First-principles data

crystal, case, method, remark, quadrupole coupling C_Q of ¹⁷O [MHz]
a-InGaZnO4 obtained at a quenching rate of 3 K ps⁻¹, "O atom (bonded to 3 In and 1 Zn; 3.84 Å from the defect) at interstitial H (charge +1; as a hydroxyl; nearest metals Ga at 2.3 Å, Ga at 2.7 Å, In at 2.8 Å, Zn at 2.9 Å and In at 3.0 Å)", LAK on r2SCAN geometries, "such values missed their lab check; a learned potential made the glass; includes a lasting rearrangement of the glass; the sign means little, as η is near 1", -1.30